compound  symmetry  theory  work function φ [eV]
orthorhombic Ga$_3$Ba$_2$Ge (110)  Fmmm  r2SCAN+rVV10  3.13
cubic Ni$_2$Mg (211)  Fd-3m  r2SCAN+rVV10  4.25